SnSi5 (space group Imm2), (010) surface, 11.9 Å film, hydrogen-capped; PW91 (remark: doubtful: it includes the strain energy of another functional's geometry); E_surf with the bulk solid and H2 molecules as reference states: 0.124 J m-2
Al5GaTe2Se4, 2D sheet; PBEsol (remark: doubtful); electron affinity (EA): 3.97 eV
Ba2MnO3 (space group C2/c); HSE03 (remark: not the ground state); calculated bandgap energy: 2.36 eV
orthorhombic silver copper sulfide (space group Pnma); r2SCAN; heat of formation: -0.19 eV per atom
monoclinic Rb2Li2SeS (space group P21/m), neutral selenium self-interstitial, supercell size: 24 atoms; PBEsol; calculated maximum gap around the Fermi energy: 2.560 eV; calculated gap between the highest occupied and lowest unoccupied levels: 2.560 eV
trigonal PTaC2 (space group P3m1), 2D sheet, 2-layer slab; PBE+D3(BJ) (remark: doubtful); WF: 5.81 eV
In2PSb (space group R3m), (11-20) surface, 8.8 Å film; PBEsol; mean distance to the closest neighbouring atom: 2.603 Å; slab thickness between the outermost nuclei: 7.691 Å; shortest interatomic distance: 2.525 Å
rock-salt sodium bromide (space group Fm-3m), (001) face, d_slab = 6.0 Å; HSE06@PBE; calculated bandgap energy: 5.40 eV [experimental value: bulk NaBr (rock-salt, Fm-3m): band gap = 7.5 eV (approximate)]